Computed values

| formula | system | functional | remark | stable charge with the Fermi level at the VBM of Si [e] | stable charge with the Fermi level at the CBM of Si [e] |
|---|---|---|---|---|---|
| interstitial H near the interface of SiO2 on Si(001) under 1.5% biaxial compression | 5.7 Å into the amorphous SiO2 from interface 1, bonded to 1 O at charge +1, bonded to 1 Si at charge -1 | HISS | one site in one model; shallow levels aren't counted | 1 | -1 |